First-principles data

| formula | system | theory | remark | result |
|---|---|---|---|---|
| polar orthorhombic (Pca21) HfO2 with Al on 3.12% of the cation sites, Gd on 3.12% of the cation sites and compensating vacancies on 1.56% of the O sites | stress-free, one quasi-random Hf30AlGdO63 cell | DFT-r2SCAN | - | direction-averaged clamped-strain static permittivity 21.9; static dielectric constant for E ∥ a (long axis), clamped cell 18.8; b-axis static k value at fixed strain 23.7; static k value along the polar c axis at fixed strain 23.1 |
| Ruddlesden-Popper Sr5Ti4O13 | (001) film at +2% biaxial strain, space group Cmc21, the ideal Ruddlesden-Popper cell's axes a ≤ b, single domain at 0 K and fixed strain | DFT-PBEsol | the same calculation in r2SCAN+rVV10 missed its lab check; the cell is polar, so this may be a frozen ferroelectric's response | orientationally averaged static dielectric constant 62.7; static out-of-plane permittivity 36.3; static dielectric constant along a 75.9; εb(0) 75.9; c-axis static κ 36.3 |
| Zr-doped t-HfO2 (P42/nmc) at 50% of cation sites, with dopants filling successive neighbouring cation planes perpendicular to the polar-phase b axis | σ = 0, Hf16Zr16O64 supercell | DFT-PBEsol | the same calculation in r2SCAN+rVV10 missed its lab check; functionals disagree widely | direction-averaged clamped-strain static permittivity 63.8; lowest principal static dielectric constant at constant strain 18.8; intermediate principal static dielectric constant at constant strain 84.3; highest principal component of the static clamped-strain permittivity 88.2 |
| monoclinic (P21/c) ZrO2 where La and Gd occupy 3.12% and 3.12% of the cation sites and compensating vacancies occupy 1.56% of the O sites | fully relaxed Zr30LaGdO63 supercell, one special quasi-random structure | DFT-PBEsol | - | direction-averaged clamped-strain static permittivity 21.1; lowest principal static dielectric constant at constant strain 17.6; intermediate principal static dielectric constant at constant strain 22.1; highest principal component of the static clamped-strain permittivity 23.5 |